1. α-NaVO<sub>3</sub>: r2SCAN total magnetic moment per atom 0.00 μB per atom
2. LaAg<sub>10</sub>Al<sub>2</sub> (Fmmm, #69), (011) slab: r2SCAN specific surface energy 0.98 J m-2
3. La5Bi2O12 (C2/m): r2SCAN, with independent particles 193 nm k value of the film 1.05, n (film, λ = 193 nm) 2.37, thickness giving an optical density (OD) of 3 at a wavelength of 193 nm 99 nm
4. TlAc3O6 (Cmc21): r2SCAN lattice thermal conductivity along the a axis at 300 K from the Boltzmann transport equation with r2SCAN 2.45 W/(m K), r2SCAN lattice thermal conductivity κ<sub>L</sub> in the b direction at 300 K from the phonon Boltzmann equation 2.41 W/(m K), lattice thermal conductivity along the c axis at 300 K (BTE, r2SCAN) 3.70 W/(m K), phonon mean-free-path at a normalised accumulated thermal conductivity of 0.5 at 300 K (Peierls–Boltzmann equation, r²SCAN) 54.5 nm, lattice contribution to the thermal conductivity at 300 K (directional average, single isotope per element, r2SCAN + BTE) 2.86 W/(m K), r2SCAN BTE 4ph share of heat-carrying phonon scattering at T = 300 K 6.7 %
5. Al<sub>2</sub>VO<sub>5</sub> (Cmcm, #63): r2SCAN+U with independent particles and r2SCAN+U's gap, where absorption reaches 1 per μm (remark: by direct transitions alone, 0.77 eV above the indirect gap) E(α = 1 μm⁻¹) 1.46 eV
6. ThSi2-type YSi<sub>2</sub> (I4<sub>1</sub>/amd, #141): PBEsol ω<sub>ln</sub> 16.0 meV, clean-limit London penetration depth 46 nm, ξ<sub>clean</sub> 147 nm, spread of SC gap Δ(k) over the FS 24 %, λ × mean-squared phonon energy 411 meV²
7. VFeCoGa (F-43m, #216): r2SCAN, with independent particles 365 nm k value of the film 3.32, n (film, λ = 365 nm) 2.51
8. K<sub>2</sub>Sb<sub>4</sub>O<sub>11</sub> (C2/m, #12): r2SCANh (remark: without LO-TO splitting) highest phonon wavenumber at q = 0 (without LO–TO splitting) 872 cm⁻¹